Computed values

According to a collision-limit estimate on ωB97M-V//PBE0-D3(BJ), the gas-phase reaction Hf(OMe)3(OiPr) → Hf(OMe)2(OiPr) + OMe (remark: not checked against measurements) has a log10 of an upper bound on the high-pressure rate constant in s⁻¹ (200 °C) of -33.4, a log10 of an upper bound on the high-pressure rate constant in s⁻¹ (300 °C) of -24.0 and a log10 of an upper bound on the high-pressure rate constant in s⁻¹ (400 °C) of -17.4.
At the HSE06 ΔSCF on r2SCAN+rVV10 geometries level, a surface Zr atom (bonded to 6 O, and to S of the adsorbate; 1.2 Å below the adsorbate-free surface's top heavy atom) beside reacted MeSH (split into CH3S (on Zr) and H (on O)) on hydroxylated monoclinic ZrO2(-111), with 4.5 bridging OH per nm² (coverage 0.75 per nm²) (remark: its lab check passed, but had no case like this; other products may be lower; less sure for a transition metal in a compound) shows a core-level Zr 3d5/2 binding-energy shift (relative to the substrate's own line) of -0.06 eV.
At the r2SCAN+rVV10 level, monolayer MoS2 with 2.9 × 10¹⁴ cm⁻² of its sulfur atoms replaced by oxygen (1.40 nm^2 surface supercell) shows a mean Bader charge (added O bonded to 3 Mo) of -1.05 e and a mean O-Mo bond length (added O bonded to 3 Mo) of 2.088 Å.
At the r2SCAN+rVV10//rev-vdW-DF2 level, the reaction 2 RuAl(s) + Al(CH3CH(CH2)CH3)3(g) → Ru2Al3(s) + 21/4 C(s) + 27/4 CH4(g) (remark: this method missed its lab check, putting depositions too far uphill) shows an electronic reaction energy of -3.66 eV, a reaction free energy with each gas at 1 bar (200 °C) of -7.48 eV, a reaction free energy with each gas at 1 bar (300 °C) of -8.19 eV and a reaction free energy with each gas at 1 bar (400 °C) of -8.87 eV.
At the HSE06 on r2SCAN+rVV10 geometries level, antipolar orthorhombic (Pbca) ZrO2 with Y on 3.12% of the cation sites and Nb on 3.12% of the cation sites (stress-free, one quasi-random Zr30YNbO64 cell) (remark: not checked against measurements) shows a highest filled level relative to the polar Pca21 phase's (aligned at the anions) of -0.13 eV and a lowest empty level relative to the polar Pca21 phase's (aligned at the anions) of -0.05 eV.
At the HSE06 (relaxed in HSE06) level, interstitial O in amorphous In-Ga-Zn oxide (In:Ga:Zn = 2:1:1) (at a site where it rests at charge 0 as a peroxide ion, with O bonded to Ga at 2.05 Å, In at 2.49 Å, In at 2.60 Å, and O bonded to In at 2.15 Å, In at 2.21 Å, Fermi level at the conduction band minimum, against ½O2) (remark: a learned potential made the glass; not checked against measurements, and a related check on crystals missed; one site in one model; includes a lasting rearrangement of the glass) shows a formation energy (charge 0) of 0.79 eV.
At the DD-PBE0 level, F on O's site in amorphous In-Ga oxide (In:Ga = 1:1) (Fermi level at the conduction band minimum, against ½F2 and ½O2) (remark: a learned potential made the glass; not checked against measurements; some sites trap no further electrons; some of its traps are shallow in r2SCAN, and may ionise in a larger cell) shows a standard deviation over sites of the formation energy (charge -1) of 0.59 eV.
At the transition-state theory on ωB97M-V//r2SCAN+rVV10 level, the reaction [C5H7O2]* + Mo(CO)6 → [C5H7O2]Mo(CO)5* + CO at a full inhibitor layer of acetylacetone (enol) (bound by Hacac + NH2* → C5H7O2* + NH3; 3.4 per nm²) on amorphous Si3N4 with 4.3 NH2 and 4.3 NH per nm² (1.16 nm² cell, gas at 10 Pa) (remark: not checked against measurements; its edge-sharing tetrahedra may be unusually reactive; one patch of a glass that a learned potential made; the slab has a lower form; with estimated vibrations) shows a Arrhenius activation energy of the reaction from the adsorbed state (250 °C) of 1.18 eV, a log10 of the rate constant of the reaction from the adsorbed state in s⁻¹ (250 °C) of 1.8, a log10 of the reverse rate constant in s⁻¹ (250 °C) of 9.1 and a log10 of the reaction probability per collision (250 °C) of -10.5.
According to ωB97M-V/C-PCM//B3LYP-D4 with no outer waters, the aqueous equilibrium [Co(H2O)6]²⁺ + C2H4N4 ⇌ [Co(C2H4N4)(H2O)5]²⁺ + H2O (ligand, in any protonation state: 3-amino-1,2,4-triazole) (remark: the same calculation in ωB97M-V/SMD missed its lab check) has a log10 of the binding constant at 25 °C of 3.5.
At the r2SCAN-D4//ωB97X-D3(BJ) level, the RhS + S⁻ channel of DEA to gaseous RhS2 (remark: not checked against measurements; a ground state's spin is unsure; a species has a lower, rearranged form) shows a thermochemical threshold energy at 0 K of 1.64 eV.
According to r²SCAN, a Ga atom (bonded to 4 O; 3.69 Å from the defect) at interstitial H (charge +1; as a hydroxyl; nearest metals Zn at 2.5 Å, Zn at 2.5 Å, In at 2.7 Å, Zn at 2.7 Å and In at 3.0 Å) in amorphous oxide with a metal composition of In:Ga:Zn = 2:1:3 (remark: not checked against measurements; a learned potential made the glass; without the cell's charged background, about 0.2 eV higher per unit of positive charge; with the core hole its sign may differ) has an initial-state Ga 1s binding-energy shift (relative to its element's mean in the defect-free film) of 0.21 eV and an initial-state Ga 1s binding-energy shift (relative to the same atom without the defect) of 0.06 eV.
At the HISS + one-dimensional multiphonon theory with HSE06 coupling level, a Cr_Al center in alpha-Al2O3 (net spin moment: 4 μB for charge -1, 5 μB for charge -2) (remark: other routes probably dominate; such values missed their lab check badly, and real capture can be far faster) shows a direct multiphonon capture cross-section at 300 K (electron capture at charge -1) of 3.7e-21 cm².
At the GGA-PBEsol level, layered hexagonal (held flat) AlN with In on 25% of the cation sites, with the dopants confined to every second basal plane (stress-free, Al36In12N48 cell) (remark: not checked against measurements) shows an energy relative to the wurtzite phase of 346.6 meV per formula unit.
At the r2SCAN-D4/SMD//B3LYP-D4 with no outer waters and a literature proton hydration energy level, the aqueous half-reaction [Co(NH3)6]³⁺ + e⁻ ⇌ [Co(NH3)6]²⁺ (remark: the same calculation in ωB97M-V/SMD missed its lab check; the method's mean absolute error on like measurements is 0.26 V) shows a standard reduction potential vs SHE of -0.29 V.
At the LAK on r2SCAN geometries level, a Ga atom (neighbours O at 1.84, 1.84 and 1.90 Å; nearest metal Zn at 3.03 Å; 1.73 Å from the defect) with the most spin in its sphere at an O vacancy (charge +1; the missing O was bonded to 1 Ga and 2 Zn; nearest metals Ga at 1.7 Å, Zn at 2.1 Å, Zn at 2.4 Å, Ga at 3.2 Å and Ga at 3.4 Å) in glassy InGaZnO4 (remark: not checked against measurements; a learned potential made the glass; it may ionize in a larger cell; the isotropic part lacks core polarization; this form is never the stable one in HSE06) shows an isotropic ⁶⁹Ga hyperfine coupling of 2152 MHz, a principal ⁶⁹Ga hyperfine value (smallest in size) of 2085 MHz, a principal ⁶⁹Ga hyperfine value (middle in size) of 2085 MHz and a principal ⁶⁹Ga hyperfine value (largest in size) of 2286 MHz.
At the r²SCAN level, Mg-Hf co-doped wurtzite GaN with 16.7% Mg and 16.7% Hf on the cation sites ((0001) layer biaxially strained by -2%, one quasi-random Ga32Mg8Hf8N48 structure, one polar domain) (remark: not checked against measurements) shows an elastic constant C11 of 308 GPa, an elastic constant C12 of 147 GPa, an elastic constant C13 of 115 GPa, an elastic constant C33 of 301 GPa and an elastic constant C44 of 71 GPa.
According to r2SCAN+rVV10, restructured pre-fluorinated w-ZnO(10-10) carrying F, after O-to-F exchange of 4.5 O nm⁻² at 2 F per O removed (1.34 nm^2 surface supercell) (remark: a rebuilt layer, which a real surface needn't reach; from a provisional projection) has a mean F-Zn ICOHP (added F bonded to 2 Zn) of -1.70 eV and a mean F-Zn bond order ICOBI (added F bonded to 2 Zn) of 0.19.
According to HSE06 + Boltzmann transport with a constant mean free path, orthorhombic Y3Tl5 (space group #63) (geometry optimized at the r²SCAN level, axis convention b < a < c) (remark: the same calculation in r2SCAN missed its lab check; a component's sign depends on the scattering that is assumed) has an ordinary weak-field Hall coefficient at 295 K (negative if electron-like) (field along a) of 1.58 ×10⁻¹⁰ m³/C, an ordinary weak-field Hall coefficient at 295 K (negative if electron-like) (field along b) of -5.93 ×10⁻¹⁰ m³/C, an ordinary weak-field Hall coefficient at 295 K (negative if electron-like) (field along c) of -4.14 ×10⁻¹⁰ m³/C and an ordinary weak-field Hall coefficient at 295 K (negative if electron-like) (averaged over directions) of -2.83 ×10⁻¹⁰ m³/C.
At the r2SCAN on r2SCAN+rVV10 geometries level, an O atom (bonded to C, and to Mg of the surface; one of 2 alike) of intact adsorbed CO2 on clean MgO(100) slab (0.71 nm⁻² coverage) shows a Bader charge of O (ground state) of -1.28 e, a Bader charge of O (with the core hole, counting its charge) of -0.71 e and an adsorbate's gain of Bader electrons with the core hole (which overstates the charge transfer) of 0.28.
At the r2SCAN+rVV10 level, a free-standing (010) slab of polar orthorhombic (Pca21) Hf0.5Zr0.5O2 with 6 cation layers (polarization along c, alternating Hf and Zr planes, 1 O replaced by NH per 27 Å² cell on each surface) (remark: not checked against measurements; sensitive to the arrangement of H) shows a mean bond length of O bound to 4 cations (at the face with the lower vacuum level) of 2.20 Å and a mean Bader charge of O bound to 4 cations (at the face with the lower vacuum level) of -1.35 e.
According to GGA-PBEsol, Y-doped wurtzite GaN with Y on 41.7% of cation sites (zero stress, single Ga28Y20N48 SQS, homogeneous polarization switching via the nonpolar h-BN-like phase) has a spontaneous polarization (half the charge switched along c) of 99.7 μC/cm².
According to RPBE//rev-vdW-DF2, SiF2CH3(a) → SiFCH3(a) + F(a) on the W(110) facet has an activation barrier from the adsorbed reactant of 0.54 eV.
At the r2SCAN+rVV10//rev-vdW-DF2 level, TiCpCl3 adsorbed on Si-terminated C54-TiSi2(111) (remark: the same calculation in rev-vdW-DF2 missed its lab check on binding energies) shows a harmonic free energy of adsorption at 10 Pa (200 °C) of 0.71 eV, a harmonic free energy of adsorption at 10 Pa (300 °C) of 0.97 eV and a harmonic free energy of adsorption at 10 Pa (400 °C) of 1.23 eV.
At the ωB97M-V without VV10//ωB97X-D3(BJ) level, gaseous ZrI (name: zirconium monoiodide) (remark: a ground state's spin is unsure) shows a dipole moment of 4.43 D.